A neutral platinum-on-copper antisite (next to 2 Au, 6 Cu and 4 Pt) in AuCu5Pt2 (space group I4/mmm) (32-atom simulation cell) was studied in r²SCAN, where its density of states within about 0.4 eV of the Fermi level equals 0.424 states/eV per atom. Within r²SCAN, Ag2Al8Cu3 (space group Cmmm) is found to have a density of states within about 0.4 eV of the Fermi level of 0.228 states/eV per atom. Selenium-site bismuth (next to 1 Sn and 2 Ta) in a sheet of SSe3SnTa (dopant: Bi, 16.7%) was studied in r²SCAN, where its density of states within about 0.4 eV of the Fermi level equals 0.247 states/eV per atom. Tellurium-site phosphorus (site 1 of 4) in Cd3STe2 (space group P1) (1/8 substitution) was studied in HSE06, where its theoretical widest gap near the Fermi level equals 0.984 eV and its theoretical gap between filled and empty levels equals 0.000 eV.